α-cristobalite SiO₂(101) slab with single (Q3) silanols at a coverage of 4.9 nm⁻², N atom (in C12H29HfN3; bonded to 2 C and Hf; N-C 1.38 to 1.46 Å, N-Hf 2.10 Å) of the adsorbed product of the step O-Hf(NEt2)3* + H → O-Hf(NEt2)2(NEtCHMe)* + H2 (earlier: Hf(NEt2)4 binds at O-H and loses NEt2 as HNEt2), surface concentration Γ = 0.61 nm⁻² | PBEsol ΔSCF on r²SCAN+rVV10 geometries (remark: not checked against measurements; the product may have lower forms) | core-level N 1s binding-energy shift (relative to N bonded to 2 C and Hf in gaseous Hf(NEt2)4): 0.92 eV
β-Si₃N₄ in P6₃/m, native Si interstitial, charge -2, atom: N with 3 Si at 1.67 to 1.79 Å, 2.9 Å from the defect | r²SCAN ΔSCF (remark: such values missed their lab check) | ΔEB(N 1s) relative to the same site in the perfect lattice: -2.25 eV | N 1s binding energy minus its site-averaged value in the defect-free lattice: -2.15 eV | initial-state N 1s binding-energy shift with respect to the corresponding site in the pristine crystal: -1.92 eV | final-state contribution to the N 1s core-level shift relative to the same site in the perfect crystal: -0.33 eV